Crystal, Symmetry, Theory, ΔE_f [eV per atom]
Rh6Y2BC, "Fm-3m, cubic", MACE-MPA-0 (machine-learned potential), -0.68